First-principles data

Al₂O₃ on the cation-terminated (001) face of In₀.₅Ga₀.₅As, Ga atom (bonded to 1 H at 1.57 Å, 1 O at 1.86 Å and 2 As at 2.48 to 2.59 Å; 0.5 Å into the In0.5Ga0.5As from the interface) in a stack | PBEsol ΔSCF on HSE06 geometries (remark: atoms' shifts narrowly missed their lab check; one small model of the interface; the alloy is an ordered stand-in) | ΔEB(Ga 2p) referenced to the average line position inside the In₀.₅Ga₀.₅As -0.41 eV | initial-state contribution to the Ga 2p core-level shift relative to the mean line inside the In₀.₅Ga₀.₅As -0.87 eV | final-state term of ΔEB(Ga 2p) relative to the mean line in the In₀.₅Ga₀.₅As interior 0.46 eV
amorphous multicomponent oxide with In, Ga and Zn cations in a mole ratio of 1:3:6, Zn atom (bonded to 3 O; to 4 O without the defect; 2.29 Å from the defect) at an O vacancy holding one H (charge -1; as H on metal; the missing O was bonded to 1 In, 1 Ga and 2 Zn; nearest metals Ga at 1.9 Å, Zn at 2.0 Å, Zn at 2.3 Å, In at 2.9 Å and Zn at 3.5 Å) | DFT-r2SCAN (remark: such values missed their lab check; a learned potential made the glass; it may ionize in a larger cell; metals trap two of the electrons, and in HSE06 such forms are almost never as stable as charge +1) | QCC C_Q for Zn-67 49.0 MHz | asymmetry parameter η of the electric field gradient tensor 0.46
a-In-Ga-O (cation ratio In:Ga = 3:1), O atom (bonded to 3 In and 1 Ga; 3.17 Å from the defect) at an O vacancy holding one H (charge -1; as H on metal; the missing O was bonded to 4 In; nearest metals Ga at 1.6 Å, In at 2.2 Å, In at 2.3 Å, In at 2.6 Å and In at 3.7 Å) | LAK on r2SCAN geometries (remark: such values missed their lab check; a learned potential made the glass; it may ionize in a larger cell; metals trap two of the electrons, and in HSE06 such forms are almost never as stable as charge +1) | ¹⁷O QCC (C_Q) -1.80 MHz
bare (-111) surface of monoclinic HfO₂, N atom (in C4H10N; bonded to H and C, and to Hf of the surface) of reacted SiH2(NHtBu)2 (split into C4H12NSi (on Hf and O) and C4H10N (on Hf)), areal coverage of 0.76 per square nanometer | PBEsol ΔSCF on r2SCAN+rVV10 geometries (remark: not checked against measurements; other products may be lower) | core-level N 1s binding-energy shift (relative to N bonded to H, C and Si in gaseous SiH2(NHtBu)2) -1.36 eV
amorphous SiO₂ surface with an OH density of 4.1 nm⁻², reaction O-H* + Ru(dmpd)2 → O-Ru(dmpd)* + Hdmpd (Ru(dmpd)2 = bis(2,4-dimethylpentadienyl)ruthenium) at a full inhibitor layer of bis(dimethylamino)dimethylsilane (bound by SiMe2(NMe2)2 + H* → SiC4H12N* + C2H7N; 2.1 per nm²), in-plane cell area 1.45 nm² | r2SCAN+rVV10 (remark: not checked against measurements; one patch of a glass that a learned potential made; the slab has a lower form) | energy of the adsorbed products relative to the separated reactants 0.58 eV
reaction Si2* → 2 Si* on Si-terminated MnP-type RhSi(011) (axes b < a < c) | r2SCAN+rVV10//rev-vdW-DF2 (remark: not checked against measurements) | reaction energy for separately adsorbed reactants and products -0.50 eV
a-Ga-Zn-O (cation ratio Ga:Zn = 1:5), Zn atom (bonded to 4 O; 3.52 Å from the defect) at interstitial H (charge -1; as H on metal; nearest metals Zn at 1.7 Å, Zn at 2.0 Å, Zn at 2.2 Å, Zn at 3.0 Å and Ga at 3.2 Å) | DFT-r2SCAN (remark: not checked against measurements; a learned potential made the glass; usually not the lowest form at this charge; without the cell's charged background, about 0.2 eV higher per unit of positive charge; with the core hole its sign may differ) | Zn 1s XPS binding energy shift (initial-state approximation) referenced to the mean of all Zn sites in the defect-free film -0.19 eV | change in the atom's initial-state Zn 1s binding energy on introducing the defect -0.20 eV
BH* + * → B* + H* on Cu(111), with * a surface site | harmonic transition-state theory on RPBE//rev-vdW-DF2 | log10(kf/s⁻¹) at 200 °C -1.9 | log10(kf/s⁻¹) at 300 °C 0.7 | log10(kf/s⁻¹) at 400 °C 2.5 | log10 of the reverse rate constant in s⁻¹ at 300 °C, per site at unit coverages 10.2